crystal & symmetry & system & method & remark & average hole effective mass (HSE06) [mₑ] & experiment \\
\hline
Sb2 Se1 Sr4 & I-42d & carriers: both & HSE06 with spin-orbit coupling where it matters, averaged at 300 K & - & 0.42 & - \\
TlF-I & P4/nmm & - & HSE06 with spin-orbit coupling where it matters, averaged at 300 K, over all directions & - & 1.80 & - \\
CuCdO2 & P4/mmm & carriers: holes & HSE06 with spin-orbit coupling where it matters, averaged at 300 K & without spin-orbit coupling & 0.74 & - \\
galena (PbS) & Fm-3m & carriers: both & HSE06 with spin-orbit coupling where it matters, averaged at 300 K & - & 0.10 & hole mass 0.1 m_e \\